Q: What does r2SCAN+U give for Ba4Cu2Sc2O9 (Fmmm)?
A: The free path beyond which half of the heat is carried at 300 K by the Boltzmann equation in r2SCAN+U is 16.9 nm and the share of the heat-carrying phonons' scattering that is by four-phonon collisions at 300 K by the Boltzmann equation in r2SCAN+U is 9.2 %.

Q: What does r²SCAN give for Gd2W2O9 (P2_1/c)?
A: The shear modulus is 59 GPa and the Young's modulus is 153 GPa.

Task: estimate the r²SCAN result for KNaCa2W2Re2O16 (P2).
Answer: calculated least direct gap 3.44 eV

Q: What does a photodiode's simulation (drift-diffusion from r2SCAN+rVV10 and HSE06, with an input set by hand) give for PbSn3O8 (P2) (wavelength: 355, thickness: 2000, diameter: 50, bias: 3, gap: HSE06, bands: semilocal, hole mobility: 12.7) (remark: with an input set by hand)?
A: The photodiode bandwidth is 11.02 GHz, the quantum efficiency at 355 nm is 100 %, the bandwidth-efficiency product is 11.02 GHz and the saturation current density is 718.5 A/cm².

Q: What does r²SCAN give for SiBO3 (R3)?
A: The density is 2.19 g/cm³, the energy above competing phases is 153 meV/atom and the cohesive energy is 6.40 eV/atom.

Task: estimate the r²SCAN result for Ba2AlPaO6 (Fm-3m) (temperature: 300).
Answer: lattice thermal conductivity in its best direction at 300 K by the Boltzmann equation in r2SCAN 6.44 W/(m K), mean lattice thermal conductivity with one isotope of each element at 300 K by the Boltzmann equation in r2SCAN 6.46 W/(m K), share of the heat-carrying phonons' scattering that is by four-phonon collisions at 300 K by the Boltzmann equation in r2SCAN 6.4 %, free path beyond which half of the heat is carried at 300 K by the Boltzmann equation in r2SCAN 16.6 nm, lattice thermal conductivity along a at 300 K by the Boltzmann equation in r2SCAN 6.44 W/(m K) and lattice thermal conductivity along b at 300 K by the Boltzmann equation in r2SCAN 6.44 W/(m K)

Task: estimate the an index that was given by hand result for alpha-ThSi2-type LaSi2 (gap: HSE06) (remark: with an index that was given by hand).
Answer: mask's difference in best focus between two pitches 6.1 nm, thickness for an optical density of 3 at 193 nm 58 nm, contrast of the mask's dense lines 96.5 %, film's refractive index n at 193 nm 1.84 and film's extinction coefficient k at 193 nm 1.84

Task: estimate the r²SCAN result for LuCoH3 (Cmcm).
Answer: energy of formation -0.53 eV per atom

Q: What does AMSET (r2SCAN's bands fitted to HSE06's, with spin-orbit coupling) give for GaSbO4 (I4_1md) (temperature: 300, bands: hse06, carriers: electrons, doping: 19)?
A: The mobility of electrons at 300 K by AMSET is 276 cm²/(V s), the mobility of electrons at 300 K by AMSET along the second-best axis is 258 cm²/(V s), the share of polar phonons in the pure crystal's scattering of electrons at 300 K is 94 %, the rate at which polar phonons scatter electrons in the pure crystal at 300 K is 22.3 per ps, the mobility with 10¹⁹ electrons per cm³ at 300 K by AMSET is 171 cm²/(V s) and the conductivity with 10¹⁹ electrons per cm³ at 300 K by AMSET is 273 S/cm.

Q: What does r²SCAN give for MoCr2C (Cmcm)?
A: The phonon-limited resistivity at 300 K along the best direction in r2SCAN, with any correction for spin-orbit coupling is 31.66 μΩ cm.

Task: estimate the r²SCAN result for Lu5Y5Pt8Cu2Sn2Sb8 (I-4).
Answer: energy of formation -1.20 eV per atom

Task: estimate the r²SCAN result for LuHf3Be4Ge4 (Fmm2).
Answer: resistivity at 300 K 16.5 μΩ cm

Q: What does r²SCAN give for Cd2B9N9 (P2/m) (wavelength: 633, thickness: 10)?
A: The redness a* is -15, the yellowness b* is 66, the chroma C* is 67, the share of sunlight that a flat surface absorbs is 44 %, the transmittance of daylight through a film 10 nm thick is 80 % and the width of the hyperbolic range of photon energy is 1.84 eV.

Task: estimate the r²SCAN result for CdZn3Te4 (P-43m).
Answer: density 5.64 g/cm³, energy above competing phases 11 meV/atom and cohesive energy 2.37 eV/atom

Task: estimate the SCAN result for BaSr4Ti8Sn3O24 (Pmm2).
Answer: energy of formation -3.11 eV per atom

Q: What does r²SCAN give for a CuNi2O4(1 1 1) slab (Fd-3m)?
A: The surface energy is 1.29 J/m².

Task: estimate the HSE06 result for KSrPb2Hf2TiTaS12 (Pm).
Answer: calculated band gap 1.18 eV

Q: What does r²SCAN give for Ca7MgPd (F-43m)?
A: The energy of formation is -0.14 eV per atom.

Q: What does r2SCAN+U give for Ni9O10 (P-1)?
A: The net moment is 0.00 μB per atom.

Task: estimate the r2SCAN+rVV10 result for CdGa2SnP4 (I-4) (temperature: 300).
Answer: lattice thermal conductivity along c at 300 K by the Boltzmann equation in r2SCAN 24.59 W/(m K)

Task: estimate the Boltzmann equation in r2SCAN result for BaGeSi (P3m1).
Answer: mean width of the phonons, as a share of their frequency, at 300 K by the Boltzmann equation in r2SCAN 10.32 %

Task: estimate the r²SCAN result for CaBe2As2 (P-3m1).
Answer: shear modulus 55 GPa and Young's modulus 132 GPa

Task: estimate the r2SCAN+rVV10 result for ZnZrTe (P4/nmm).
Answer: density 7.26 g/cm³, energy above competing phases 238 meV/atom, cohesive energy 3.90 eV/atom and states at Fermi level 0.83 per eV per atom

Task: estimate the r2SCAN+rVV10 with independent particles and HSE06's gap result for Mg2HgTe3 (Cc).
Answer: spread of the onset of absorption between polarisations 0.03 eV, electronic permittivity by independent particles 6.59, limiting solar efficiency of a film 500 nm thick 19.9 % and absorption coefficient at 589 nm 0.91 per μm